| Formula | Case | Theory | ZPVE [eV] |
|---|---|---|---|
| gaseous CClBr2⁺ | singlet, cation of: dibromochloromethyl radical | ωB97X-D3(BJ) | 0.206 |